First-principles data

Q: What does DFT (PBEsol) give for tetragonal RbNaCaH4 (space group I4mm, #107)?
A: The hole mass (harmonic mean over directions) is 1.829 m_e.

Q: What does DFT (PBEsol) give for CoAlGe (space group P4/nmm) (-1% biaxial strain in the (110) plane)?
A: The density of states within about 0.2 eV of the Fermi level is 0.468 states/eV per atom, the spin polarisation near the Fermi level is 20.12 %, the largest spin moment on one atom is 0.403 μB, the energy relative to the unstrained cell is 2.365 meV/atom and the mean in-plane stress, positive in tension is -2.922 GPa.